Formula & Symmetry & Method & Remark & Result \\
\hline
YbAu3B2 & P6/mmm & MACE-MPA-0 (machine-learned potential) & doubtful: it relaxed to a cell whose proportions differ from the given one's by over 8% & lowest zone-centre optic mode frequency (negative when imaginary) -60.56 cm⁻¹ \\
TaW2Ti4Nb2 & C2/m & MACE-MPA-0 (machine-learned potential) & - & lowest zone-centre optic mode frequency (negative when imaginary) 90.03 cm⁻¹ \\
La$_{2}$Y$_{2}$Ge$_{2}$O & No. 139 & r2SCAN & - & lowest zone-centre optic mode frequency (negative when imaginary) 81.23 cm⁻¹ \\
Hf$_{2}$WCo$_{3}$AlGe$_{2}$ & No. 6 & PET-OMat-S (machine-learned potential) & - & lowest zone-centre optic mode frequency (negative when imaginary) 59.36 cm⁻¹ \\
VMo$_{2}$Mn$_{6}$Si$_{3}$ & No. 12 & PBEsol & - & lowest zone-centre optic mode frequency (negative when imaginary) 161.5 cm⁻¹ \\
In$_{4}$AlN$_{2}$As$_{3}$ & No. 8 & MACE-MPA-0 (machine-learned potential) & doubtful & lowest zone-centre optic mode frequency (negative when imaginary) 28.53 cm⁻¹ \\
Ni$_{4}$Sn$_{3}$Bi & No. 8 & SevenNet-0 (machine-learned potential) & - & lowest zone-centre optic mode frequency (negative when imaginary) 65.59 cm⁻¹ \\
Pb$_{2}$Cd$_{2}$SSe$_{3}$ & No. 8 & MACE-MPA-0 (machine-learned potential) & - & lowest zone-centre optic mode frequency (negative when imaginary) 40.36 cm⁻¹ \\
La$_{2}$YBiTe$_{2}$ & No. 44 & PBEsol & - & lowest zone-centre optic mode frequency (negative when imaginary) 45.76 cm⁻¹ \\
Zr3Ni4Ge4 & Immm & PET-OMat-S (machine-learned potential) & - & lowest zone-centre optic mode frequency (negative when imaginary) 68.31 cm⁻¹ \\
SiSb3 & R-3m & PET-MAD-S 1.6 (machine-learned potential) & - & lowest zone-centre optic mode frequency (negative when imaginary) 42.27 cm⁻¹ \\
Sb2B3N5 & I-4m2 & PBEsol & - & lowest zone-centre optic mode frequency (negative when imaginary) -112.6 cm⁻¹ \\
As$_{2}$InSe$_{4}$Cl & No. 12 & PET-OMat-S (machine-learned potential) & - & lowest zone-centre optic mode frequency (negative when imaginary) -65.83 cm⁻¹ \\
MgCd$_{2}$Hg$_{2}$S$_{5}$ & No. 12 & PET-OMAD-S (machine-learned potential) & - & lowest zone-centre optic mode frequency (negative when imaginary) -102.9 cm⁻¹ \\
SrCuAsF & No. 129 & PET-MAD-S 1.6 (machine-learned potential) & - & lowest zone-centre optic mode frequency (negative when imaginary) 75.59 cm⁻¹ \\
V$_{2}$C & No. 164 & PBEsol & - & lowest zone-centre optic mode frequency (negative when imaginary) 222.1 cm⁻¹ \\
Mg2InBi5 & I4/mmm & PET-OMat-S (machine-learned potential) & doubtful: it relaxed to a cell whose proportions differ from the given one's by over 8% & lowest zone-centre optic mode frequency (negative when imaginary) -47.73 cm⁻¹ \\
SrCaNi$_{2}$O$_{4}$ & No. 139 & PET-OMat-S (machine-learned potential) & - & lowest zone-centre optic mode frequency (negative when imaginary) -134.1 cm⁻¹ \\
SrSnTi2O6 & R3 & PBEsol & - & lowest zone-centre optic mode frequency (negative when imaginary) 124.9 cm⁻¹; ⟨ε$_{∞}$⟩ 5.714; zero-frequency electronic refractive index (directional average) 2.390; birefringence (n$_{e}$ − n$_{o}$) -0.231 \\
Ni$_{3}$P$_{2}$ & No. 115 & HSE06 & - & lowest zone-centre optic mode frequency (negative when imaginary) 99.91 cm⁻¹ \\
TaRuPd$_{4}$ & No. 216 & SevenNet-0 (machine-learned potential) & - & lowest zone-centre optic mode frequency (negative when imaginary) -103.2 cm⁻¹ \\
ScHfNi$_{4}$Al$_{2}$ & No. 187 & SevenNet-l3i5 (machine-learned potential) & - & lowest zone-centre optic mode frequency (negative when imaginary) 98.80 cm⁻¹ \\
Y$_{3}$Pd$_{2}$Sn$_{7}$ & No. 166 & MACE-MPA-0 (machine-learned potential) & - & lowest zone-centre optic mode frequency (negative when imaginary) -61.45 cm⁻¹ \\
Y2SiCrO8 & I-4, tetragonal & MACE-MPA-0 (machine-learned potential) & - & lowest zone-centre optic mode frequency (negative when imaginary) 139.6 cm⁻¹ \\
ZrNi7 & P-6m2 & PBEsol & - & lowest zone-centre optic mode frequency (negative when imaginary) 114.0 cm⁻¹ \\
Pb$_{5}$HgO$_{6}$ & No. 12 & MACE-MPA-0 (machine-learned potential) & - & lowest zone-centre optic mode frequency (negative when imaginary) -189.6 cm⁻¹ \\
RuYF6 & R-3m & SevenNet-0 (machine-learned potential) & - & lowest zone-centre optic mode frequency (negative when imaginary) -129.4 cm⁻¹ \\
AlGaSe$_{2}$ & No. 8 & rVV10 & - & lowest zone-centre optic mode frequency (negative when imaginary) 57.68 cm⁻¹ \\
C$_{3}$H$_{5}$NSe$_{2}$ & No. 2 & HSE06+D3(BJ) & - & lowest zone-centre optic mode frequency (negative when imaginary) 34.97 cm⁻¹ \\
La2Pd4Sn3Si & P-4m2 & PBEsol & - & lowest zone-centre optic mode frequency (negative when imaginary) 31.27 cm⁻¹ \\
Li2InBiBr6 & R-3 & MACE-MPA-0 (machine-learned potential) & - & lowest zone-centre optic mode frequency (negative when imaginary) 23.84 cm⁻¹ \\
SrPb$_{2}$Br$_{6}$ & No. 166 & rVV10 & - & lowest zone-centre optic mode frequency (negative when imaginary) 17.84 cm⁻¹ \\